DFT results

crystal  space group  system  method  remark  result
trigonal CoAu2Ga2  P3m1  -  GGA-PBEsol  -  DOS near E_F (about ±0.4 eV) 0.683 states/eV per atom; spin polarization near the Fermi level -34.15 %; highest spin moment of any atom 0.791 Bohr magnetons
SrCa2Nb3O9  P-3m1  -  r²SCAN  -  DOS near E_F (about ±0.4 eV) 0.240 states/eV per atom
VSiSb  P4/nmm  Mo substituting for V, 1 in 8  TPSS  -  DOS near E_F (about ±0.4 eV) 0.295 states/eV per atom
tetragonal FeIr9Rh2  P4/mmm  Pt incorporated on the Rh sublattice (PtRh), sublattice concentration 1/8  GGA-PBEsol  -  DOS near E_F (about ±0.4 eV) 1.107 states/eV per atom; spin polarization near the Fermi level 6.99 %; total spin magnetic moment of the cell 7.976 Bohr magnetons; highest spin moment of any atom 2.146 Bohr magnetons
hexagonal Hf3N  P6322  Sn incorporated on the Hf sublattice (SnHf), sublattice concentration 1/18  HSE06  -  DOS near E_F (about ±0.4 eV) 0.318 states/eV per atom
Sr2PtZn3Ge4  P-4m2  neutral Zn vacancy (5-fold site), 30-atom cell  HSE06  -  DOS near E_F (about ±0.4 eV) 0.323 states/eV per atom
tetragonal RhPt9Ni2  P4/mmm  Mn incorporated on the Ni sublattice (MnNi), sublattice concentration 1/8  r²SCAN  -  DOS near E_F (about ±0.4 eV) 1.165 states/eV per atom; spin polarization near the Fermi level -26.70 %; total spin magnetic moment of the cell 25.15 Bohr magnetons; highest spin moment of any atom 4.104 Bohr magnetons
Pt3TeSSe4  P3m1  -  r²SCAN  -  DOS near E_F (about ±0.4 eV) 0.227 states/eV per atom
tetragonal YTa15Se8  I4mm  -  r²SCAN+D3(BJ)  -  DOS near E_F (about ±0.4 eV) 0.505 states/eV per atom
tetragonal Ru2Ir9Ni  P4/mmm  -  MS-PBEl  -  DOS near E_F (about ±0.4 eV) 0.954 states/eV per atom
purple plague (AuAl2)  -  Ni incorporated on the Al sublattice (NiAl), sublattice concentration 1/16  HSEsol  -  DOS near E_F (about ±0.4 eV) 0.315 states/eV per atom
rhombohedral LaIr4Se8  R-3m  Cl incorporated on the Se sublattice (ClSe) (site 1 of 2), sublattice concentration 1/16  GGA-PBEsol  -  DOS near E_F (about ±0.4 eV) 0.306 states/eV per atom
orthorhombic TiV5Pd3  Fmm2  -  HSEsol  -  DOS near E_F (about ±0.4 eV) 0.920 states/eV per atom
hexagonal Ca6NiSb2  P-62m  Pb incorporated on the Sb sublattice (PbSb), sublattice concentration 1/12  HSE06  -  DOS near E_F (about ±0.4 eV) 0.500 states/eV per atom
NiAs-type SnCu  -  -  WC  -  DOS near E_F (about ±0.4 eV) 0.337 states/eV per atom
cubic PtIn2  Fm-3m  Si incorporated on the Pt sublattice (SiPt), 6.25% Si substitution  r²SCAN  doubtful  DOS near E_F (about ±0.4 eV) 0.338 states/eV per atom
orthorhombic Sr3Sn5  Cmcm  In incorporated on the Sn sublattice (InSn) (11-fold site), sublattice concentration 1/20  GGA-PBEsol  -  DOS near E_F (about ±0.4 eV) 0.418 states/eV per atom
MgSc2Al9  P4/mmm  -  r²SCAN+D3(BJ)-ATM  -  DOS near E_F (about ±0.4 eV) 0.346 states/eV per atom
Au5CuBi  P4/mmm  Ni substituting for Cu, 1 in 4  rMS-RPBEl  -  DOS near E_F (about ±0.4 eV) 0.431 states/eV per atom
cubic BaPdGe  P213  -  GGA-PBEsol  -  DOS near E_F (about ±0.4 eV) 0.335 states/eV per atom
hexagonal YNi2Al3  P6/mmm  Ga incorporated on the Al sublattice (GaAl) (site 1 of 2), sublattice concentration 1/18  r²SCAN+rVV10  -  DOS near E_F (about ±0.4 eV) 0.429 states/eV per atom
tetragonal Y4P3Se  I4/mmm  neutral P vacancy (VP) (site 1 of 2), 32-site supercell  GGA-PBEsol  -  DOS near E_F (about ±0.4 eV) 0.263 states/eV per atom
hexagonal Ni6InSb  P-6m2  neutral Ni vacancy (VNi) (site 1 of 2), 24-site supercell  HSE06  -  DOS near E_F (about ±0.4 eV) 0.462 states/eV per atom
hexagonal Zr4GaGeC2  P-6m2  neutral C vacancy (VC), 32-site supercell  GGA-PBEsol  -  DOS near E_F (about ±0.4 eV) 0.427 states/eV per atom